formula & system & method & remark & energy change on adsorption of the intact molecule (negative if bound) [eV] \\
\hline
methyl-functionalized amorphous SiO$_{2}$ (model of SiOCH) with 2.8 Si-CH$_{3}$/nm² and 1.4 OH/nm² & (tert-butylimido)tris(dimethylamido)tantalum adsorbed on a full inhibitor layer of (dimethylamino)trimethylsilane (bound by SiMe3(NMe2) + H* → SiC3H9* + C2H7N; 0.7 per nm²), simulation cell cross-section 1.45 nm² & HSE06-D3(BJ)//r2SCAN+rVV10 & not checked against measurements; one patch of a glass that a learned potential made; the slab may have a lower form & -1.09 \\
amorphous Al$_{2}$O$_{3}$ with 7.2 OH/nm² & pinacolborane adsorbed, simulation cell cross-section 1.11 nm² & rev-vdW-DF2//r2SCAN+rVV10 & not checked against measurements; includes a surface proton's move; one patch of a glass that a learned potential made; the slab has a lower form & -1.08 \\
pristine TiN(100) & bis(ethylcyclopentadienyl)ruthenium adsorbed on a full inhibitor layer of 1-hexyne (bound by BuCCH → C6H9* + ½ H2; 5.6 per nm²), simulation cell cross-section 1.78 nm² & rev-vdW-DF2//r2SCAN+rVV10 & not checked against measurements & -0.49 \\
amorphous Si$_{3}$N$_{4}$ with 4.3 NH$_{2}$ and 4.3 NH per 100 Å² of surface & tetrakis(dimethylamido)hafnium adsorbed on a full inhibitor layer of 1,2,4-triazole (bound by triazole + NH2* → C2H2N3* + NH3; 3.4 per nm²), less one molecule per cell,, simulation cell cross-section 1.16 nm² & rev-vdW-DF2//r2SCAN+rVV10 & not checked against measurements; one patch of a glass that a learned potential made; the slab has a lower form & -1.06 \\
clean (0001) surface of ruthenium & dichlorobis(cyclopentadienyl)hafnium adsorbed on a full inhibitor layer of acetic acid (bound by AcOH → C2H3O2* + ½ H2; 7.6 per nm²), simulation cell cross-section 1.57 nm² & r2SCAN+rVV10 & not checked against measurements & -0.47 \\
bare W(110) & Mo(C6H6)2 adsorbed, 1.13 nm² cell & rev-vdW-DF2//r2SCAN+rVV10 & this method missed its lab check on desorption; a structure isn't fully relaxed; crowded by its periodic images; the adsorbed molecule has a nearly broken bond & -4.55 \\
amorphous HfO$_{2}$ with 6.7 OH/nm² & tetrakis(ethylmethylamido)hafnium adsorbed on a full inhibitor layer of butanethiol (bound by BuSH + OH* → C4H9S* + H2O; 3.3 per nm²), simulation cell cross-section 1.19 nm² & ωB97M-V//r2SCAN+rVV10 & not checked against measurements; one patch of a glass that a learned potential made & -0.98 \\